With r²SCAN, we obtain for an O atom (bonded to 2 Ga and 1 Zn; 3.83 Å from the defect) at interstitial H (charge +1; as a hydroxyl; nearest metals Ga at 2.4 Å, Ga at 2.5 Å, Zn at 2.9 Å, Zn at 3.1 Å and Ga at 3.2 Å) in InGaZnO4 (amorphous, low density, 5.24 g/cm³) (remark: not checked against measurements; a learned potential made the glass; without the cell's charged background, about 0.2 eV higher per unit of positive charge; with the core hole its sign may differ) an initial-state oxygen 1s core-electron binding energy minus its mean value in the film without defects of 0.30 eV and an initial-state O 1s core-level binding energy shift relative to the same atom in the defect-free structure of 0.20 eV.